Computed values

* ScInN₂ (#123), at 6 GPa: PBEsol unit cell dimension a 3.190 Å, c 4.559 Å, theoretical density 6.721 g/cm³, ⟨dNN⟩ 2.256 Å, shortest N–X distance (X in the first shell) 2.256 Å, d_max from N to its first coordination shell 2.279 Å
* Heusler HfAu₂In: PBEsol unit cell dimension a 6.686 Å, theoretical density 15.28 g/cm³, ⟨dNN⟩ 2.895 Å; vs experimental value: a = 6.514 Å (Cu2AlMn type, major phase of a two-phase alloy; Heusler ordering not confirmed, X-ray powder diffraction)
* B2NAs (P-4m2): r2SCAN unit cell dimension a 2.991 Å, c 4.280 Å, theoretical density 4.795 g/cm³, ⟨dNN⟩ 1.783 Å, shortest As–X distance (X in the first shell) 1.976 Å, d_max from As to its first coordination shell 1.976 Å
* nickeline (nickel arsenide): PBEsol unit cell dimension a 3.601 Å, c 4.946 Å, theoretical density 7.989 g/cm³, ⟨dNN⟩ 2.419 Å, shortest As–X distance (X in the first shell) 2.419 Å, d_max from As to its first coordination shell 2.419 Å; vs experimental value: a = 3.62, c = 5.04 Å (NiAs type), density = 7.77 g/cm³ (hexagonal, 298 K)
* Ga (Cmce), -1% uniaxial strain along [100]: PBEsol (remark: doubtful: the k-mesh, or the interpolation on it, may be too coarse) unit cell dimension a 4.482 Å, lattice parameter b 7.585 Å, c 4.481 Å; vs experimental value: Ga (A11, Cmce): a = 4.52 Å (293 K, on the paper's own axes)
* rock-salt niobium carbide: PBEsol unit cell dimension a 4.450 Å, theoretical density 7.908 g/cm³, ⟨dNN⟩ 2.225 Å, shortest C–X distance (X in the first shell) 2.225 Å, d_max from C to its first coordination shell 2.225 Å; vs experimental value: a = 4.477 Å (rock salt), density = 7.9 g/cm³
* 2H-SiC (P63mc), -1.6% biaxial strain in the (11-20) plane: PBEsol unit cell dimension a 3.043 Å, c 4.966 Å, theoretical density 3.307 g/cm³, ⟨dNN⟩ 1.862 Å, shortest Si–X distance (X in the first shell) 1.862 Å, d_max from Si to its first coordination shell 1.873 Å; vs experimental value: unstrained SiC (2H wurtzite, P63mc): density = 3.2 g/cm³ (single crystal, X-ray density, X-ray diffraction); unstrained SiC (α, wurtzite, P63mc): a = 3.081, c = 5.039 Å
* Zn₂SSe (#156), -1% biaxial strain parallel to (0001): PBEsol unit cell dimension a 3.836 Å, c 6.411 Å, theoretical density 4.915 g/cm³, ⟨dNN⟩ 2.339 Å, shortest Se–X distance (X in the first shell) 2.398 Å, d_max from Se to its first coordination shell 2.439 Å
* alpha-quartz silica, at 4 GPa: PBEsol unit cell dimension a 4.779 Å, c 5.318 Å, theoretical density 2.845 g/cm³, ⟨dNN⟩ 1.617 Å, shortest Si–X distance (X in the first shell) 1.617 Å, d_max from Si to its first coordination shell 1.624 Å; vs experimental value: SiO2 (alpha quartz, P3121) at ambient pressure: a = 4.913, c = 5.405 Å (298 K, X-ray powder diffraction); SiO2 (β-quartz (low-temperature form, trigonal), P3121) at ambient pressure: density = 2.65 g/cm³ (293 K)
* lonsdaleite silicon, at 8 GPa: PBEsol unit cell dimension a 3.730 Å, c 6.178 Å, theoretical density 2.507 g/cm³, ⟨dNN⟩ 2.291 Å, shortest Si–X distance (X in the first shell) 2.291 Å, d_max from Si to its first coordination shell 2.307 Å; vs experimental value: Si (diamond cubic, Fd-3m) at ambient pressure: density = 2329 kg/m³, or 2.329 g/cm³ (298 K); Si (δ-Si, α-La type, P63/mmc) at ambient pressure: a = 3.8, c = 6.28 Å (decompressed from β-Si)
* fcc indium: PBEsol unit cell dimension a 4.680 Å, theoretical density 7.439 g/cm³, ⟨dNN⟩ 3.309 Å, average distance between In and its 12 nearest neighbours 3.309 Å; vs experimental value: In (face-centred tetragonal, I4/mmm): density = 7.3 g/cm³ (293 K)
* YScIn₂N₄ (#119): r2SCAN unit cell dimension a 4.733 Å, c 9.242 Å, theoretical density 6.731 g/cm³, ⟨dNN⟩ 2.279 Å